- LuPb3 (Pm-3m): r²SCAN ω_p 7.15 eV, root-mean-square Fermi velocity 9.83 ×10⁵ m/s, electrical resistivity times electron MFP 10.1 ×10⁻¹⁶ Ω m²
- Ti2MoFe (Pmma, No. 51): r²SCAN ω_p 4.25 eV, root-mean-square Fermi velocity 3.24 ×10⁵ m/s, electrical resistivity times electron MFP 9.98 ×10⁻¹⁶ Ω m², ω_p,min 1.65 eV, ħω_p (max) 5.96 eV, resistivity × MFP along the best axis 5.31 ×10⁻¹⁶ Ω m²
- Ti2FeP (P21/m, No. 11): r²SCAN ω_p 2.23 eV, root-mean-square Fermi velocity 2.16 ×10⁵ m/s, electrical resistivity times electron MFP 22.9 ×10⁻¹⁶ Ω m², ω_p,min 1.97 eV, ħω_p (max) 2.40 eV, resistivity × MFP along the best axis 20.5 ×10⁻¹⁶ Ω m²
- CaLaPt (Amm2, No. 38): r²SCAN ω_p 3.68 eV, root-mean-square Fermi velocity 4.55 ×10⁵ m/s, electrical resistivity times electron MFP 18.2 ×10⁻¹⁶ Ω m², ω_p,min 2.60 eV, ħω_p (max) 4.24 eV, resistivity × MFP along the best axis 13.8 ×10⁻¹⁶ Ω m²
- ScMnCoB2 (I-4m2, No. 119): r²SCAN ω_p 3.35 eV, root-mean-square Fermi velocity 3.33 ×10⁵ m/s, electrical resistivity times electron MFP 15.7 ×10⁻¹⁶ Ω m², ω_p,min 2.46 eV, ħω_p (max) 3.72 eV, resistivity × MFP along the best axis 13.1 ×10⁻¹⁶ Ω m²
- Ta2Nb4In3C3 (C2/c, No. 15): r²SCAN ω_p 4.00 eV, root-mean-square Fermi velocity 4.82 ×10⁵ m/s, electrical resistivity times electron MFP 15.9 ×10⁻¹⁶ Ω m², ω_p,min 2.90 eV, ħω_p (max) 4.45 eV, resistivity × MFP along the best axis 13.3 ×10⁻¹⁶ Ω m²
- HfAu4Al2 (R-3m, No. 166): r²SCAN ω_p 5.37 eV, root-mean-square Fermi velocity 6.55 ×10⁵ m/s, electrical resistivity times electron MFP 12.0 ×10⁻¹⁶ Ω m², ω_p,min 4.74 eV, ħω_p (max) 5.66 eV, resistivity × MFP along the best axis 11.1 ×10⁻¹⁶ Ω m²
- In3Ga (Cmcm, No. 63): r²SCAN ω_p 8.52 eV, root-mean-square Fermi velocity 12.5 ×10⁵ m/s, electrical resistivity times electron MFP 8.99 ×10⁻¹⁶ Ω m², ω_p,min 8.35 eV, ħω_p (max) 8.60 eV, resistivity × MFP along the best axis 8.74 ×10⁻¹⁶ Ω m²
- MnAu6Ge (I4/mmm, No. 139): r²SCAN ω_p 5.80 eV, root-mean-square Fermi velocity 8.75 ×10⁵ m/s, electrical resistivity times electron MFP 13.6 ×10⁻¹⁶ Ω m², ω_p,min 5.05 eV, ħω_p (max) 6.15 eV, resistivity × MFP along the best axis 12.4 ×10⁻¹⁶ Ω m²
- La5Si2Te (I4/mcm, No. 140): r²SCAN ω_p 2.06 eV, root-mean-square Fermi velocity 2.76 ×10⁵ m/s, electrical resistivity times electron MFP 33.8 ×10⁻¹⁶ Ω m², ω_p,min 2.02 eV, ħω_p (max) 2.14 eV, resistivity × MFP along the best axis 30.9 ×10⁻¹⁶ Ω m²
- Sr5IrAg (C2/c, No. 15): r²SCAN ω_p 1.72 eV, root-mean-square Fermi velocity 2.91 ×10⁵ m/s, electrical resistivity times electron MFP 53.7 ×10⁻¹⁶ Ω m², ω_p,min 1.53 eV, ħω_p (max) 1.91 eV, resistivity × MFP along the best axis 44.6 ×10⁻¹⁶ Ω m²
- HfTiFe4 (F-43m, No. 216): r²SCAN ω_p 3.99 eV, root-mean-square Fermi velocity 3.77 ×10⁵ m/s, electrical resistivity times electron MFP 12.4 ×10⁻¹⁶ Ω m², current spin polarization 20 %